Calculated properties

Compound, System, Functional, Remark, Log10 of the reverse rate constant in s⁻¹ (250 °C)
bare W(110) surface, "reaction [C4H7O]* + HfI4 → I* + [C4H7O]HfI3* at a full inhibitor layer of butanal (bound by butanal → C4H7O* + ½ H2; 4.0 per nm²), lateral cell area 1.48 nm², under 10 Pa of gas", transition-state theory on optB88-vdW//r2SCAN+rVV10, "not checked against measurements; a product has no bond to the surface, and might desorb; from a constrained structure, not a true saddle; the top may be a constrained point on the way into the layer; with estimated vibrations", 5.4